Computed values

Compound & Space group & Functional & Result \\
\hline
C2H14N2O6P2 & P21/c & r2SCAN+rVV10 & mean Bader charge (C) 0.31 e; mean Bader charge (H) 0.25 e; mean Bader charge (P) 3.66 e; mean Bader charge (O) -1.52 e; mean Bader charge (N) -1.19 e \\
V$_2$Mn$_3$Ru$_3$ & R3m, no. 160 & r2SCAN + SOC & magnetic anisotropy constant -0.32 MJ/m³; magnetic anisotropy energy -0.043 meV per magnetic atom; spin magnetisation 0.74 T \\
Sr2Ag3InSn4 & P-4m2 & DFT-r2SCAN & shear modulus 22.8 GPa; Young's modulus 60.1 GPa; Poisson ratio 0.32; density 6.91 g/cm³; hydrostatic bulk modulus 55.2 GPa; universal anisotropy index 0.14 \\
Ta$_4$ZnC$_3$ & P6$_3$/mmc, no. 194 & DFT-r2SCAN & interband ε2 (0.5 eV) 45; interband ε2 (0.75 eV) 35; interband ε2 (1 eV) 38; interband ε2 (1.25 eV) 36; interband ε2 (1.5 eV) 39; interband ε2 (2 eV) 23 \\